Computed values

* Tl3Mn2VSe6 (space group C2/m): r2SCAN band centre from the Fermi level (filled shells, V 3d) -1.53 eV, electrons per atom (filled shells, Se 4p) 4.7, band centre from the Fermi level (filled shells, Se 4p) -2.94 eV